compound, space group, theory, remark, formation enthalpy [eV/atom]
Ni4Cu3In7, No. 156, PBEsol, doubtful, 0.25
TaMoIr3Co3, No. 38, r²SCAN, doubtful: it includes the strain energy of another functional's geometry, -0.23
Li4SrSe2Br2, P4/mmm, PBEsol, -, -1.49
SiZrGe2O8, No. 25, MACE-MPA-0 (machine-learned potential), doubtful: it includes the strain energy of another functional's geometry, -2.18